[a mean-field microkinetic model on r2SCAN+rVV10//rev-vdW-DF2 (worse than guessing on published processes)] thermal ALD of ScSi on Sc/Si-terminated ScSi(010) (axes c < a < b) from Sc(MeCp)3, then Si3H8, doses: 10 Pa for 2 s then 100 Pa for 10 s, with 5 s purges (remark: this model missed its lab check; the model has no silicide that is richer in Si; growth from the precursor alone may be false; the precursor already loosens a ligand as it lands; the model has no sink for the precursor's carbon, so any that stays limits growth; no growth of ScSi, with solid SiC favoured; that may be false, as this functional puts deposition too far uphill): net Sc growth per cycle at 200 °C = 0.00 atoms/nm², net Sc growth per cycle at 300 °C = 0.00 atoms/nm², net Sc growth per cycle at 400 °C = 0.00 atoms/nm²